formula, space group, system, functional, result
Cu2La2CaO6, #139, -, revTPSS, density of states within about 0.4 eV of the Fermi energy 0.148 states/eV per atom
pyrite iridium disulfide, -, -, optB88-vdW, density of states within about 0.4 eV of the Fermi energy 0.677 states/eV per atom
Ti4Ir7Ge6, Im-3m, -, DFT-PBEsol, density of states within about 0.4 eV of the Fermi energy 0.565 states/eV per atom
CrOsO6, P4/mbm, +1% biaxial strain in the (001) plane, DFT-PBEsol, density of states within about 0.4 eV of the Fermi energy 0.453 states/eV per atom; strain energy E_s 1.989 meV atom⁻¹; avg. in-plane stress (+ = tension) 2.701 GPa